Computed values

Calculations on a (110)-oriented surface of Ni2B (space group No. 225) (thickness t = 8.5 Å) with DFT-r2SCAN yield an average DOS within approximately ±0.2 eV of the Fermi level of 0.427 states/eV per atom. Calculations on neutral V_Al in Co7Al (space group No. 225) (32-atom supercell) with HISS (remark: doubtful: the cells may be in different spin or electronic states, so their differences needn't come from the stated change) yield an average DOS within approximately ±0.4 eV of the Fermi level of 0.144 states/eV per atom, a spin polarisation in the vicinity of the Fermi level of 68.41 %, a M_tot per cell of 51.01 μB and a highest spin moment of any atom of 2.187 μB. Calculations on As_Bi in Sr3Bi2 (space group No. 148) (1 in every 12 substituted) with DFT-HSE06 yield a calculated E_LUMO − E_HOMO of 0.070 eV. Calculations on neutral Al_In (site 3 of 5) in ordered In0.625Al0.375As0.5Sb0.5 (space group No. 160) (64-atom supercell, elemental reference states) with SCAN+rVV10 (remark: doubtful: it includes the strain energy of another functional's geometry) yield an energy of formation of -0.18 eV. With HSE06+D3(BJ), we obtain for Nb_Mo (site 2 of 2) in TaMo3Se8 (space group No. 44) (1 in every 6 substituted) (remark: doubtful: it includes the strain energy of another functional's geometry) a ΔE_sub of -0.56 eV. With HSE12s, we obtain for a (110)-oriented surface of Ag9Cu (space group No. 47) (thickness t = 6.9 Å) a calculated band gap Eg of 0.00 eV. With MACE-MPA-0 (machine-learned potential), we obtain for MnNi4Si2Ge4 (space group No. 121) a GH of 46.74 GPa, an isotropic Young's modulus in the Voigt–Reuss–Hill (VRH) scheme of 125.0 GPa, an elastic stiffness c11 of 183.8 GPa, an elastic stiffness c12 of 99.24 GPa, an elastic stiffness c13 of 96.25 GPa and an elastic stiffness c33 of 200.5 GPa. Calculations on La2PbI2 (space group C2/m) with HSE06+D3 yield a calculated band gap Eg of 0.55 eV. With HSE03, we obtain for a sheet of ZrBrCl (space group No. 11) (2 monolayers) a CBM depth below vacuum of 3.89 eV. Calculations on A15 V3Si with rSCAN yield an average DOS within approximately ±0.4 eV of the Fermi level of 1.200 states/eV per atom. Calculations on neutral Zn_i in ordered ZnS0.125Se0.875 (space group No. 160) (48-atom supercell) with PBEsol+D3 yield a calculated largest energy gap near the Fermi level of 0.769 eV and a calculated E_LUMO − E_HOMO of 0.293 eV. With vdW-DF2, we obtain for Re3S3Se2Te (space group Cm) an average DOS within approximately ±0.4 eV of the Fermi level of 0.400 states/eV per atom.